{"compound": "InAl2Sb3", "space_group": "P1", "system": "+4.5% uniaxial strain along [001], other dimensions held", "method": "r2SCAN+D3(BJ)-ATM", "hole eff. mass (directional harmonic avg.) [m₀]": 0.132, "ΔE vs. the undeformed cell [meV/atom]": 17.80, "σ_uniaxial (tensile > 0) [GPa]": 3.984}
{"compound": "tetragonal La2FeAlO6", "space_group": "P4/mmm", "method": "DFT (PBEsol)", "density of states within about 0.2 eV of the Fermi energy [states/eV per atom]": 0.264, "spin polarisation in the vicinity of the Fermi level [%]": -55.77}
{"compound": "NiCu2Li", "space_group": "P4/mmm", "system": "on the lattice of NiCu2Zn", "method": "r2SCAN meta-GGA", "magnetic moment [Bohr magnetons per atom]": 0.00}
{"compound": "Bi2SSeTe", "system": "two-dimensional structure", "method": "DFT (PBE)", "remark": "doubtful", "IP [eV]": 5.90}